Computed values

HISS gives W5Nb4(100) (space group I4/mmm) (9.6 Å film) (remark: doubtful: it includes the strain energy of another functional's geometry) a surface energy γ of 4.1 J m-2. r2SCAN+SOC predicts that TiNb5C6 (space group C2/m) has a D(E) averaged from about 0.4 eV below to about 0.4 eV above E_F of 0.322 states/eV per atom.